Computed values

CsCe2AgS5 [I4/mcm, tetragonal] by r2SCAN+rVV10 shifted to the HSE06 gap => index of refraction at 589 nm for light polarized perpendicular to the c-axis 2.91, nc(589 nm) 2.70
Nd2Mo2O7 [I41/a, tetragonal] by r2SCAN+U shifted to the HSE06 gap => index of refraction at 589 nm for light polarized perpendicular to the c-axis 2.34, nc(589 nm) 2.38
Eu3RuO7 [Cmcm] by r2SCAN shifted to the HSE06 gap => real part of the refractive index for E ∥ a at 589 nm 2.78, real part of the refractive index for E ∥ b at 589 nm 2.72, nc(589 nm) 2.64
Rb2SrPa2O7 [I4/mmm, tetragonal] by r2SCAN shifted to the HSE06 gap => index of refraction at 589 nm for light polarized perpendicular to the c-axis 1.85, nc(589 nm) 1.91
C11H11N3O2 [P-1, triclinic] by r2SCAN+rVV10 shifted to the HSE06 gap => n (λ = 589 nm, E at 29° to a) 1.59, index of refraction at 46° to the b-axis for a wavelength of 589 nm 2.32, principal refractive index at 589 nm (axis inclined 37° to c) 3.56
C7H8ClN3O4 [Cc, monoclinic] by r2SCAN+rVV10 shifted to the HSE06 gap => principal refractive index at 589 nm (axis inclined 15° to c) 1.66, real part of the refractive index for E ∥ b at 589 nm 2.03, n (λ = 589 nm, E at 28° to a) 2.07
Ge2As2Te5 [P-3m1, trigonal] by r2SCAN+rVV10 shifted to the HSE06 gap => index of refraction at 589 nm for light polarized perpendicular to the c-axis 4.66, nc(589 nm) 4.37
Rb3La2CeO6 [C2/m, monoclinic] by r2SCAN+U shifted to the HSE06 gap => refractive index n for 589 nm light polarised normal to (001) 1.83, real part of the refractive index for E ∥ a at 589 nm 1.90, real part of the refractive index for E ∥ b at 589 nm 1.90
SrAl2Ge2O8 [C2/c] by r2SCAN shifted to the HSE06 gap => n (λ = 589 nm, E at 36° to a) 1.61, real part of the refractive index for E ∥ b at 589 nm 1.62, principal refractive index at 589 nm (axis inclined 26° to c) 1.63
ZnAl2S4 (zinc aluminum sulfide) [I-4, tetragonal] by r2SCAN shifted to the HSE06 gap => index of refraction at 589 nm for light polarized perpendicular to the c-axis 2.26, nc(589 nm) 2.25
Li4HoTm3S8 [R-3m, rhombohedral] by r2SCAN shifted to the HSE06 gap => index of refraction at 589 nm for light polarized perpendicular to the c-axis 2.47, nc(589 nm) 2.35
SrBi2Te4 [R-3m] by r2SCAN+rVV10 shifted to the HSE06 gap => index of refraction at 589 nm for light polarized perpendicular to the c-axis 5.21, nc(589 nm) 4.54
Li3Mo(PO4)2 [C2/m, monoclinic] by r2SCAN+U shifted to the HSE06 gap => principal refractive index at 589 nm (axis inclined 20° to c) 1.80, real part of the refractive index for E ∥ b at 589 nm 1.84, n (λ = 589 nm, E at 20° to a) 1.84
Li2SrCrN3 [Pbca, orthorhombic] by r2SCAN shifted to the HSE06 gap => real part of the refractive index for E ∥ a at 589 nm 2.65, real part of the refractive index for E ∥ b at 589 nm 2.57, nc(589 nm) 2.58
Mg4ZrN4 [P-1, triclinic] by r2SCAN shifted to the HSE06 gap => n (λ = 589 nm, E at 27° to a) 2.39, index of refraction at 12° to the b-axis for a wavelength of 589 nm 2.42, principal refractive index at 589 nm (axis inclined 37° to c) 2.48
RbNa3Ag2Sb2 [Pm, monoclinic] by r2SCAN+rVV10 shifted to the HSE06 gap => real part of the refractive index for E ∥ b at 589 nm 3.67, n (λ = 589 nm, E at 34° to a) 3.30, principal refractive index at 589 nm (axis inclined 45° to c) 4.98